DFT results

Crystal  Symmetry  System  Functional  Remark  Result  experimental value
Pb4SnS5  I4/mmm  -  GGA-PBE  -  atomic volume 27 Å³ per atom  -
Ga2NP  P-6m2  -  PBE+D3(BJ)  -  ρ_calc 3.921 g cm⁻³; average nearest-neighbor distance 2.091 Å; a-axis length 3.621 Å; unit-cell edge length c 6.878 Å; average Ga-site bond length (3 nearest neighbors) 2.091 Å  -
W3MoO8  Imm2  -  rev-vdW-DF2  -  atomic volume 12 Å³ per atom  -
CrFeHfSn2  P21/c  -  GGA-PBE  -  atomic volume 18 Å³ per atom  -
ordered Hf0.5Ti0.5Se2  P-3m1  under uniaxial strain of +3% in the [11-20] direction, other dimensions fixed  r2SCAN+D3(BJ)  -  strain energy 7.410 meV atom⁻¹; σ_uniaxial (tensile > 0) 3.453 GPa  -
TaW4Mo3  Cmmm  -  PET-MAD-S 1.6 (machine-learned potential)  -  enthalpy of formation 0.0 eV atom⁻¹  -
In4GaP5  I-4m2  -  HSE  -  theoretical band gap 1.4 eV  Ga0.2In0.8P (alloy, F-43m): band gap = 1.54 eV (single crystal, 300 K, direct, absorption)
LiBiO3  R-3c  -  SevenNet-l3i5 (machine-learned potential)  without LO-TO splitting  highest Γ-point phonon frequency 603 cm⁻¹  -